Computed values

r²SCAN+rVV10 run on yttrium hafnium sulfide (Y2HfS5) [Pnma, orthorhombic] finished: ρ_calc = 5.36 g/cm3, E_compound − E_competing phases = -13 meV per atom, E_coh = 6.05 eV per atom
r2SCAN run on barium ruthenium oxide (Ba3Ru8O24) [P2/m, monoclinic] finished: ρ_calc = 4.97 g/cm3, E_compound − E_competing phases = 47 meV per atom, E_coh = 5.01 eV per atom
r2SCAN run on copper beryllium gallium selenide (CuBe2GaSe4) [I-4, tetragonal] finished: ρ_calc = 5.02 g/cm3, E_compound − E_competing phases = 18 meV per atom, E_coh = 3.79 eV per atom
G0W0@r²SCAN (with r²SCAN's spin-orbit coupling added) run on ordered Cs0.5Rb0.5SnI3 [Pmc21, orthorhombic] finished: calculated G0W0+SOC direct band gap = 1.58 eV, calculated energy difference between the lowest direct and fundamental quasiparticle gaps (G₀W₀ including spin–orbit coupling) = 0.00 eV
HSE06 run on Se2S7 [P31, trigonal] finished: calculated electronic band gap = 3.0 eV
r2SCAN run on hafnium osmium antimonide (Hf3Os2Sb2) [I4/mmm, tetragonal] finished: formation energy from the elements = -0.5 eV per atom
r2SCAN run on M'-YTaO4 finished: ρ_calc = 7.53 g/cm3, E_compound − E_competing phases = -67 meV per atom, E_coh = 7.47 eV per atom; vs measured: YTaO4 (M' monoclinic, P2/c): density = 7.55 g/cm³ (lightly doped phosphor)
r²SCAN+rVV10 run on tin sulfide (SnS2) [P-3, trigonal] finished: volume = 24 Å³/atom
the study of adsorption in HSE06 (starting from r²SCAN's structures) run on Ni2AlSi [Fm-3m], (110) surface finished: energy of adsorption of COOH from the Heyd–Scuseria–Ernzerhof (HSE06) functional = -1.14 eV, energy of adsorption of HCOO from the Heyd–Scuseria–Ernzerhof (HSE06) functional = -1.67 eV, HSE06 adsorption energy difference (COOH minus HCOO) = 0.53 eV
r²SCAN+rVV10 run on strontium indium tantalum oxide (SrIn2Ta2O7) [I4/mmm, tetragonal] finished: calculated electronic band gap = 0.0 eV
r2SCAN run on strontium molybdenum oxide (SrMo2O7) [P-1, triclinic], (001) surface plane finished: adsorption energy of H2O at a cation site = -1.10 eV, adsorption energy of NH3 at a cation site = -1.40 eV, ΔΔE_ads(H2O − NH3) at a metal/metalloid ion site = 0.31 eV
PBEsol against the same mixture relaxed again run on α-YC2, compare: mixture finished: energy above the competing phase assemblage at the GGA-PBEsol level = 72 meV per atom
r2SCAN run on Sr4Ce4O11(O2) [Pm, monoclinic] finished: formation energy from the elements = -3.3 eV per atom
r2SCAN run on thallium silver fluoride (TlAgF2) [Pnma, orthorhombic], (210) surface plane finished: surface formation energy = 0.2 J m-2
r²SCAN+rVV10 run on Ba4GeP4 [P-43n, cubic], (110) surface plane finished: surface formation energy = 0.9 J m-2
r2SCAN run on Gd16MnSi7O40 [P1, triclinic] finished: shear modulus μ = 55 GPa, Young's modulus = 145 GPa